Computed values

Task: estimate the MACE-MPA-0 (machine-learned potential) result for V4TaC5 (space group I4/mmm).
Answer: bulk modulus 323 GPa

Task: estimate the GFN1-xTB (tight binding) result for hcp rhodium metal (remark: without LO-TO splitting).
Answer: highest zone-center phonon 179 cm-1